We ran GGA-PBEsol on FePt4PdAs [P4/mmm] and found that its mean atomic volume is 15.3 A^3/atom.

We ran HISS on tetragonal SrPd2Pb2 [P4/nmm] and found that its mean atomic volume is 25.0 A^3/atom.